First-principles data

Ba2NiReO6 [Fm-3m]
functional: r2SCAN meta-GGA
site-projected magnetic moment of Ni: 1.70 μB
site-projected magnetic moment of Re: 0.48 μB
site-projected magnetic moment of O: 0.06 μB
experiment: Ba2NiReO6 (six-layer hexagonal, P3m1): ordered moment = 1.6 μB (for Ni, along c, neutron powder diffraction)

GdTiO3 [Pnma]
functional: r2SCAN meta-GGA
site-projected magnetic moment of Gd: 6.80 μB
site-projected magnetic moment of Ti: -0.62 μB

Bi₂FeSbO₈ [Cmmm]
functional: r2SCAN+U
site-projected magnetic moment of Bi: -0.04 μB
site-projected magnetic moment of Fe: 3.92 μB

TiV3O9 [C2/c]
functional: r2SCAN meta-GGA
site-projected magnetic moment of Ti: 0.09 μB

Fe₃S (iron sulfide) [I4̄]
functional: r2SCAN meta-GGA
site-projected magnetic moment of S: 0.10 μB

CaVCl₄ (calcium vanadium chloride) [C2/m]
functional: r2SCAN+U+rVV10
site-projected magnetic moment of V: 2.51 μB

MgTi₂(PO₄)₃ [R3̄c]
functional: r2SCAN meta-GGA
site-projected magnetic moment of Ti: 0.36 μB

BaCr(PO₄)₂ [C2/m]
functional: r2SCAN+U
site-projected magnetic moment of Cr: 1.78 μB